Simulation summary

compound	symmetry	theory	result
cubic BaSnO3 (100) with a hexagonal InN (11-20) overlayer	-	r2SCAN+rVV10	interface separation energy 2.86 J/m2; smallest cross-interface atomic separation 2.07 Å; interface dipole Δ 1.08 eV
P21/c Ba2Bi2O5(100) on P-3m1 HfS2(0001)	-	r2SCAN+rVV10	interface separation energy 0.525 J/m2; smallest cross-interface atomic separation 2.00 Å; interface dipole Δ -2.10 eV
cubic YN (100) with an orthorhombic Sr2Si (100) overlayer	-	r2SCAN+rVV10	interface separation energy 0.637 J/m2; smallest cross-interface atomic separation 2.65 Å; interface dipole Δ -0.215 eV
V4MoMn intermetallic	P4/mmm, tetragonal	r²SCAN	maximum on-site magnetic moment 2.16 Bohr magnetons; saturation magnetisation μ_0M_s 0.00 T; abs(P(EF)) 0.00 %
Cr/BP (110) stack	-	r²SCAN	interface energy 2.19 J/m2
Im-3m Nb(100) on P4/mmm MnIr(110)	-	r2SCAN+rVV10	interface separation energy 4.54 J/m2; smallest cross-interface atomic separation 2.39 Å; contact potential Vc -1.24 eV
cubic Ge (111) with a rock-salt TbN (100) overlayer, lattice match 3	-	r2SCAN+rVV10	interface separation energy 1.35 J/m2; smallest cross-interface atomic separation 1.98 Å; interface dipole Δ -2.12 eV
hexagonal BeO (10-10) with a FeB-type ZrGe (001) overlayer	-	r2SCAN+rVV10	smallest cross-interface atomic separation 2.47 Å; interface dipole Δ 0.617 eV